First-principles data

| compound | system | method | remark | equilibrium charge state at EF = E_VBM of Si [e] | equilibrium defect charge for the Fermi level at EC of Si [e] |
|---|---|---|---|---|---|
| interstitial H near the interface of nitrided SiO2 on Si(110) | z = 5.1 Å into a-SiO2 (z = 0 at interface 2), nearest bonded atoms 1 O at q = +1 and 1 Si at q = -1 | r²SCAN | one site in one model; shallow levels aren't counted; its depth differs with its charge | 1 | -1 |